pristine (111) facet of Al, ordered monolayer of the amine C12H27N (R-NH2 → RNH2*, R = dodecyl), grafting density 3.63 molecules/nm², 1 per simulation cell | optB88-vdW on rev-vdW-DF2 geometries (remark: not checked against measurements; noisy by about 0.05 eV) | substrate workfunction (WF) before SAM deposition 4.23 eV
pristine (110) facet of Cu, ordered monolayer of the phosphonic acid C10H6F17O3P (R-PO(OH)2 → RPO3H* + ½ H2, R = 1H,1H,2H,2H-perfluorodecyl), grafting density 3.72 molecules/nm², 2 per simulation cell | optB88-vdW on rev-vdW-DF2 geometries (remark: not checked against measurements; noisy by about 0.05 eV) | substrate workfunction (WF) before SAM deposition 4.77 eV